Calculated properties

Within GGA-PBEsol, W3CoNi4 [P4/mmm] is found to have a crystal density of 14.17 g cm⁻³, an average nearest-neighbor distance of 2.555 Å, an a-axis length of 2.619 Å, a lattice constant c of 14.44 Å and an average W-site bond length (12 nearest neighbors) of 2.629 Å.